omega-phase Zr, (0001)-oriented surface, 8.3 Å film
functional: r²SCAN
density of states within about 0.2 eV of the Fermi level: 1.366 states/eV per atom

tetragonal Nb$_2$TiCN$_2$ [I4mm], (110)-oriented surface, 8.8 Å film
functional: PBE
density of states within about 0.2 eV of the Fermi level: 0.492 states/eV per atom

ScGaAl2P4 [P4/mmm], (110) surface, 5.2 Å film
functional: r²SCAN
density of states within about 0.2 eV of the Fermi level: 0.200 states/eV per atom

C16 FeZr$_2$
functional: PBEsol
density of states within about 0.2 eV of the Fermi level: 1.017 states/eV per atom

orthorhombic NbTa$_2$Si$_6$ [C222]
functional: r2SCAN+rVV10
density of states within about 0.2 eV of the Fermi level: 0.344 states/eV per atom

rhombohedral Sb, (0001)-oriented surface, 18.4 Å film
functional: r²SCAN
density of states within about 0.2 eV of the Fermi level: 0.094 states/eV per atom

tetragonal In$_2$AsBi [P4mm], 2D sheet, 1 layer
functional: r2SCAN+D3(BJ)
density of states within about 0.2 eV of the Fermi level: 0.236 states/eV per atom

rhombohedral AgAu [R$\bar{3}$m], (10$\bar{1}$0)-oriented surface, 6.8 Å film
functional: PBEsol
density of states within about 0.2 eV of the Fermi level: 0.344 states/eV per atom